Q: What does DFT-PBEsol give for monoclinic ordered Al$_{0.25}$In$_{0.25}$Ga$_{0.5}$Sb (space group Pm) (SL with (m, n) = (1, 1))?
A: The computed band gap is 0.0 eV.

Task: estimate the DFT-PBEsol result for a two-dimensional crystal of hafnium telluride (HfTe$_{2}$) (parallel-stacked bilayer, Te on top of Hf).
Answer: DOS near E$_{F}$ (about ±0.2 eV) 0.275 states/eV per atom

Task: estimate the DFT (LDA) result for CuTaO3 (space group R-3c).
Answer: formation energy -2.4 eV atom⁻¹

Task: estimate the PBE+D3(BJ) result for a two-dimensional crystal of BiBrInP (parallel-stacked bilayer, Bi on top of Br) (remark: doubtful).
Answer: work function 4.9 eV

Q: What does DFT (LDA) give for monoclinic palladium tin platinum telluride (Pd$_{2}$SnPtTe$_{4}$) (space group Pm) (SL with (m, n) = (1, 1)) (remark: doubtful: it includes the strain energy of another functional's geometry)?
A: The formation energy is -0.3 eV atom⁻¹.

Q: What does DFT-r2SCAN give for trigonal ordered Nb$_{0.5}$Ta$_{0.5}$S$_{0.75}$Te$_{0.75}$Se$_{0.5}$ (space group P3m1) (remark: doubtful: it includes the strain energy of another functional's geometry)?
A: The formation energy is -0.8 eV atom⁻¹.

Q: What does MACE-MPA-0 (machine-learned potential) give for trigonal gadolinium scandium oxide (GdScO$_{3}$) (space group P$\bar{3}$m1) (SL with (m, n) = (2, 2))?
A: The bulk modulus is 149 GPa.

Q: What does mBJ give for GeNiZr half-Heusler?
A: The m$_{e}$* is 0.65 m_e.

Q: What does DFT-PBEsol give for tetragonal ordered Hf$_{0.5}$Zr$_{0.25}$Ti$_{0.25}$O$_{2}$ (space group P$\bar{4}$m2) (SL with (m, n) = (2, 2))?
A: The m$_{e}$* is 1.14 m_e.

Task: estimate the AM05 result for orthorhombic FeCoPt$_{4}$Ni$_{2}$ intermetallic (space group Pmmm) (SL with (m, n) = (1, 1)).
Answer: DOS near E$_{F}$ (about ±0.4 eV) 1.183 states/eV per atom, spin polarisation of the electronic states near the Fermi level -33.01 % and largest on-site spin moment 2.934 μB

Q: What does DFT-HSE06 give for a sheet of GaSe (two layers, turned 180°, Se over a hollow)?
A: The computed smallest direct gap is 2.347 eV.

Task: estimate the rVV10 result for a two-dimensional crystal of Ge$_{2}$S$_{5}$SbSc (bilayer, 180° twist, S above subsurface S).
Answer: bilayer E$_{bind}$ per unit area 0.344 J/m²

Q: What does DFT-r2SCAN give for monoclinic InMgN$_{3}$Si (space group Cc)?
A: The avg. distance from Mg to its 4 NNs is 2.092 Å.

Q: What does DFT-PBEsol give for V2TaTiC4 (space group P2/m) (1 + 1 superlattice) (remark: doubtful: it includes the strain energy of another functional's geometry)?
A: The formation energy is -0.7 eV atom⁻¹.

Task: estimate the DFT-HSE06 result for a two-dimensional crystal of indium selenide (InSe) (bilayer, 180° twist, Se on top of In).
Answer: conduction band minimum below the vacuum level 4.3 eV

Q: What does PBE0@PBE give for a sheet of Sb2Se3 (two layers, parallel, Se over a deeper Se) (remark: doubtful: the step to a band edge, which was taken from another method's bands, may not hold here)?
A: The computed band gap is 0.9 eV.

Q: What does PET-OMat-S (machine-learned potential) give for tetragonal CHfN$_{2}$Zr$_{2}$ (space group I4/mmm)?
A: The formation energy is -1.6 eV atom⁻¹.

Task: estimate the PET-OMat-S (machine-learned potential) result for MnCoRu2O6 (space group R3) (1 + 1 superlattice) (remark: not the ground state).
Answer: Hill shear modulus 57.17 GPa, Hill Young's modulus E$_{H}$ 155.4 GPa and largest normal-mode wavenumber at the simulation cell's Brillouin-zone center 553.0 1/cm

Task: estimate the DFT-PBEsol result for tetragonal CaLa intermetallic (space group P4/mmm) (SL with (m, n) = (3, 3)).
Answer: DOS near E$_{F}$ (about ±0.4 eV) 1.388 states/eV per atom, direction-averaged ω$_{p}$ 3.483 eV, in-plane Drude plasma frequency 3.716 eV, intraband plasma frequency ω$_{p}$ (E ∥ c) 2.962 eV, bulk resistivity × MFP, directional mean 14.62 10⁻¹⁶ Ω m² and basal-plane ρλ 13.59 10⁻¹⁶ Ω m²

Task: estimate the GW (G0W0 from PBE) result for tetragonal strontium zirconium tin oxide (Sr$_{2}$ZrSnO$_{6}$) (space group P4/mmm).
Answer: computed band gap 5.0 eV

Task: estimate the DFT-PBEsol result for tetragonal platinum palladium silicide (PtPdSi) (space group I$\bar{4}$m2).
Answer: V/N 15 Å^3/atom

Task: estimate the DFT-PBEsol result for trigonal ordered Ba$_{0.5}$Sr$_{0.5}$PtP (space group P$\bar{3}$m1).
Answer: V/N 23 Å^3/atom

Q: What does rev-vdW-DF2 give for a two-dimensional crystal of iron bromide (FeBr$_{2}$)?
A: The DOS near E$_{F}$ (about ±0.2 eV) is 0.941 states/eV per atom, the spin polarisation of the electronic states near the Fermi level is -100 % and the largest on-site spin moment is 3.452 μB.

Q: What does rSCAN give for a two-dimensional crystal of yttrium indium chloride (YInCl$_{2}$) (bilayer, 180° twist, Cl on top of Y) (remark: doubtful)?
A: The work function is 4.6 eV.